the Ge–Zr pair (neutral atoms, isolated) (lowest state found, E(AB) − E(A) − E(B)) was studied in scalar-relativistic LDA (remark: not checked against measurements), where its two-body interaction energy at 2.2 Å separation equals -3.642 eV.
the Ne–Br pair (neutral atoms, isolated) (lowest state found, E(AB) − E(A) − E(B)) was studied in scalar-relativistic CCSD(T) (remark: not checked against measurements), where its two-body interaction energy at 1.6 Å separation equals 6.064 eV, its two-body interaction energy at 1.8 Å separation equals 2.970 eV, its two-body interaction energy at 2 Å separation equals 1.425 eV, its two-body interaction energy at 2.2 Å separation equals 0.668 eV, its two-body interaction energy at 2.4 Å separation equals 0.304 eV and its two-body interaction energy at 2.6 Å separation equals 0.132 eV.
the V–Mn pair (neutral atoms, isolated) (lowest state found, E(AB) − E(A) − E(B)) was studied in scalar-relativistic LDA (remark: not checked against measurements), where its two-body interaction energy at 0.5 Å separation equals 1039.3 eV, its two-body interaction energy at 0.6 Å separation equals 520.6 eV, its two-body interaction energy at 0.7 Å separation equals 269.7 eV, its two-body interaction energy at 0.8 Å separation equals 145.2 eV, its two-body interaction energy at 0.9 Å separation equals 79.59 eV and its two-body interaction energy at 1 Å separation equals 42.30 eV.
an isolated pair of neutral Rb atoms (lowest electronic state found, relative to the separate atoms) was studied in scalar-relativistic MP2 (remark: not checked against measurements), where its two-body interaction energy at 2.2 Å separation equals 4.278 eV, its two-body interaction energy at 2.4 Å separation equals 2.306 eV, its two-body interaction energy at 2.6 Å separation equals 1.245 eV, its two-body interaction energy at 2.8 Å separation equals 0.648 eV, its two-body interaction energy at 3 Å separation equals 0.283 eV and its two-body interaction energy at 3.25 Å separation equals -0.006 eV.
Within scalar-relativistic LDA, an isolated pair of neutral Co and Zr atoms (lowest electronic state found, relative to the separate atoms) (remark: not checked against measurements) is found to have a two-body interaction energy at 0.6 Å separation of 962.0 eV, a two-body interaction energy at 0.7 Å separation of 524.1 eV, a two-body interaction energy at 0.8 Å separation of 287.0 eV, a two-body interaction energy at 0.9 Å separation of 161.8 eV, a two-body interaction energy at 1 Å separation of 92.66 eV and a two-body interaction energy at 1.1 Å separation of 52.37 eV.
Within scalar-relativistic PBE0, the Nb–Os pair (neutral atoms, isolated) (lowest state found, E(AB) − E(A) − E(B)) (remark: not checked against measurements; lacks spin-orbit coupling, which matters here) is found to have a two-body interaction energy at 1.8 Å separation of -3.112 eV and a two-body interaction energy at 2 Å separation of -4.415 eV.
Within scalar-relativistic CCSD(T), the Be–Fe pair (neutral atoms, isolated) (lowest state found, E(AB) − E(A) − E(B)) (remark: not checked against measurements; less sure, as one determinant describes the pair poorly) is found to have a two-body interaction energy at 1.4 Å separation of 3.205 eV and a two-body interaction energy at 1.5 Å separation of 2.317 eV.
Within scalar-relativistic r2SCAN, an isolated pair of neutral Be and Sr atoms (lowest electronic state found, relative to the separate atoms) (remark: not checked against measurements) is found to have a two-body interaction energy at 0.35 Å separation of 959.8 eV, a two-body interaction energy at 0.4 Å separation of 691.0 eV, a two-body interaction energy at 0.45 Å separation of 505.6 eV, a two-body interaction energy at 0.5 Å separation of 377.5 eV, a two-body interaction energy at 0.6 Å separation of 224.5 eV and a two-body interaction energy at 0.7 Å separation of 143.0 eV.
Within scalar-relativistic LDA, an isolated pair of neutral N and In atoms (lowest electronic state found, relative to the separate atoms) (remark: not checked against measurements) is found to have a two-body interaction energy at 1 Å separation of 49.72 eV, a two-body interaction energy at 1.1 Å separation of 30.05 eV, a two-body interaction energy at 1.2 Å separation of 17.49 eV, a two-body interaction energy at 1.3 Å separation of 9.461 eV, a two-body interaction energy at 1.4 Å separation of 4.401 eV and a two-body interaction energy at 1.5 Å separation of 1.318 eV.
Within scalar-relativistic ωB97M-V, the Rb–Pt pair (neutral atoms, isolated) (lowest state found, E(AB) − E(A) − E(B)) (remark: not checked against measurements; lacks spin-orbit coupling, which matters here) is found to have a two-body interaction energy at 1.8 Å separation of 4.013 eV, a two-body interaction energy at 2 Å separation of 0.267 eV and a two-body interaction energy at 2.2 Å separation of -1.141 eV.
the Ne–K pair (neutral atoms, isolated) (lowest state found, E(AB) − E(A) − E(B)) was studied in scalar-relativistic LDA (remark: not checked against measurements), where its two-body interaction energy at 0.9 Å separation equals 67.80 eV, its two-body interaction energy at 1 Å separation equals 47.10 eV, its two-body interaction energy at 1.1 Å separation equals 33.61 eV, its two-body interaction energy at 1.2 Å separation equals 23.84 eV, its two-body interaction energy at 1.3 Å separation equals 16.54 eV and its two-body interaction energy at 1.4 Å separation equals 11.22 eV.
Within scalar-relativistic PBE0, an isolated pair of neutral Fe and Sn atoms (lowest electronic state found, relative to the separate atoms) (remark: not checked against measurements) is found to have a two-body interaction energy at 0.3 Å separation of 8228.1 eV, a two-body interaction energy at 0.35 Å separation of 5548.4 eV, a two-body interaction energy at 0.4 Å separation of 3873.1 eV, a two-body interaction energy at 0.45 Å separation of 2797.7 eV, a two-body interaction energy at 0.5 Å separation of 2038.0 eV and a two-body interaction energy at 0.6 Å separation of 1081.5 eV.
Within scalar-relativistic Hartree-Fock, the Ga–In pair (neutral atoms, isolated) (lowest state found, E(AB) − E(A) − E(B)) (remark: not checked against measurements) is found to have a two-body interaction energy at 0.3 Å separation of 9366.4 eV, a two-body interaction energy at 0.35 Å separation of 6275.8 eV, a two-body interaction energy at 0.4 Å separation of 4408.6 eV, a two-body interaction energy at 0.45 Å separation of 3154.1 eV, a two-body interaction energy at 0.5 Å separation of 2241.3 eV and a two-body interaction energy at 0.6 Å separation of 1208.8 eV.
Within scalar-relativistic CCSD(T), the Kr–La pair (neutral atoms, isolated) (lowest state found, E(AB) − E(A) − E(B)) (remark: not checked against measurements) is found to have a two-body interaction energy at 0.4 Å separation of 5432.6 eV, a two-body interaction energy at 0.45 Å separation of 3863.0 eV, a two-body interaction energy at 0.5 Å separation of 2851.6 eV, a two-body interaction energy at 0.7 Å separation of 985.3 eV, a two-body interaction energy at 0.8 Å separation of 599.0 eV and a two-body interaction energy at 0.9 Å separation of 385.7 eV.
an isolated pair of neutral Se and Ru atoms (lowest electronic state found, relative to the separate atoms) was studied in scalar-relativistic Hartree-Fock (remark: not checked against measurements), where its two-body interaction energy at 1.3 Å separation equals 45.12 eV, its two-body interaction energy at 1.4 Å separation equals 28.53 eV, its two-body interaction energy at 1.5 Å separation equals 17.79 eV, its two-body interaction energy at 1.6 Å separation equals 10.82 eV, its two-body interaction energy at 1.8 Å separation equals 3.302 eV and its two-body interaction energy at 2 Å separation equals 0.265 eV.
Within scalar-relativistic CCSD(T), the P–Sc pair (neutral atoms, isolated) (lowest state found, E(AB) − E(A) − E(B)) (remark: not checked against measurements) is found to have a two-body interaction energy at 2 Å separation of -1.927 eV.
the As–Rb pair (neutral atoms, isolated) (lowest state found, E(AB) − E(A) − E(B)) was studied in scalar-relativistic MP2 (remark: not checked against measurements), where its two-body interaction energy at 0.4 Å separation equals 3709.9 eV, its two-body interaction energy at 0.45 Å separation equals 2644.6 eV, its two-body interaction energy at 0.5 Å separation equals 1948.3 eV, its two-body interaction energy at 0.6 Å separation equals 1096.7 eV, its two-body interaction energy at 0.7 Å separation equals 613.5 eV and its two-body interaction energy at 0.8 Å separation equals 367.9 eV.
Within scalar-relativistic MP2, the S–Ta pair (neutral atoms, isolated) (lowest state found, E(AB) − E(A) − E(B)) (remark: not checked against measurements; lacks spin-orbit coupling, which matters here; less sure, as one determinant describes the pair poorly) is found to have a two-body interaction energy at 1.1 Å separation of 77.15 eV.
the Cu–Xe pair (neutral atoms, isolated) (lowest state found, E(AB) − E(A) − E(B)) was studied in scalar-relativistic MP2 (remark: not checked against measurements), where its two-body interaction energy at 0.3 Å separation equals 9475.3 eV, its two-body interaction energy at 0.5 Å separation equals 2267.8 eV, its two-body interaction energy at 0.9 Å separation equals 269.7 eV, its two-body interaction energy at 1 Å separation equals 165.2 eV, its two-body interaction energy at 1.1 Å separation equals 103.4 eV and its two-body interaction energy at 1.2 Å separation equals 65.98 eV.
Within scalar-relativistic MP2, the Ar–Ni pair (neutral atoms, isolated) (lowest state found, E(AB) − E(A) − E(B)) (remark: not checked against measurements) is found to have a two-body interaction energy at 0.2 Å separation of 9520.3 eV, a two-body interaction energy at 0.25 Å separation of 5932.3 eV, a two-body interaction energy at 0.3 Å separation of 3832.5 eV, a two-body interaction energy at 0.35 Å separation of 2566.0 eV, a two-body interaction energy at 0.4 Å separation of 1789.6 eV and a two-body interaction energy at 0.45 Å separation of 1298.2 eV.
an isolated pair of neutral O and Xe atoms (lowest electronic state found, relative to the separate atoms) was studied in scalar-relativistic r2SCAN (remark: not checked against measurements), where its two-body interaction energy at 1.8 Å separation equals 0.473 eV, its two-body interaction energy at 2 Å separation equals 0.434 eV, its two-body interaction energy at 2.2 Å separation equals 0.435 eV, its two-body interaction energy at 2.4 Å separation equals 0.127 eV, its two-body interaction energy at 2.6 Å separation equals -0.002 eV and its two-body interaction energy at 2.8 Å separation equals -0.046 eV.
Within scalar-relativistic MP2, the B–Re pair (neutral atoms, isolated) (lowest state found, E(AB) − E(A) − E(B)) (remark: not checked against measurements) is found to have a two-body interaction energy at 0.2 Å separation of 5995.1 eV, a two-body interaction energy at 0.25 Å separation of 3650.5 eV, a two-body interaction energy at 0.3 Å separation of 2384.2 eV, a two-body interaction energy at 0.35 Å separation of 1617.1 eV, a two-body interaction energy at 0.4 Å separation of 1123.2 eV and a two-body interaction energy at 0.45 Å separation of 798.7 eV.
Within scalar-relativistic MP2, the Li–Be pair (neutral atoms, isolated) (lowest state found, E(AB) − E(A) − E(B)) (remark: not checked against measurements) is found to have a two-body interaction energy at 0.05 Å separation of 2667.4 eV, a two-body interaction energy at 0.07 Å separation of 1733.9 eV, a two-body interaction energy at 0.1 Å separation of 1069.9 eV, a two-body interaction energy at 0.125 Å separation of 779.2 eV, a two-body interaction energy at 0.15 Å separation of 596.2 eV and a two-body interaction energy at 0.2 Å separation of 382.4 eV.
the He–La pair (neutral atoms, isolated) (lowest state found, E(AB) − E(A) − E(B)) was studied in scalar-relativistic ωB97M-V (remark: not checked against measurements), where its two-body interaction energy at 0.35 Å separation equals 669.7 eV, its two-body interaction energy at 0.4 Å separation equals 485.5 eV, its two-body interaction energy at 0.45 Å separation equals 363.5 eV, its two-body interaction energy at 0.5 Å separation equals 277.9 eV, its two-body interaction energy at 0.6 Å separation equals 167.6 eV and its two-body interaction energy at 0.7 Å separation equals 103.3 eV.